crystal & space group & method & n(ω→0) from DMFT \\
\hline
La5V2O12 & C2 & r2SCAN+DMFT at 600 K with no U on the anions, paramagnetic, at long wavelengths & 2.22 \\